First-principles data

crystal, case, theory, remark, "Cl 2p3/2 core ionization energy (relative to the vacuum level of the surface with no adsorbate, calibrated using one experimental peak) [eV]"
fluorinated monoclinic HfO₂(1̄11) with a surface F density of 18.3 × 10¹⁴ cm⁻², "Cl atom (bonded to Zr; one of 3 alike) of intact adsorbed ZrCl4, 0.76 nm⁻² coverage", PBEsol ΔSCF on r2SCAN+rVV10 geometries, "its lab check passed, but had no case like this; the surface is metastable, as it has a lower form; partly dissociated, with a bond stretched by over 18%", 204.66
amorphous Si₃N₄ terminated with 4.3 F and 4.3 NH per nm², "Cl atom (bonded to Al; one of 3 alike) of intact adsorbed AlCl3, 0.86 nm⁻² coverage", HSE06 ΔSCF on r2SCAN+rVV10 geometries, "its lab check passed, but had no case like this; one small patch, and a learned potential made the glass; the surface is metastable, as it has a lower form", 203.68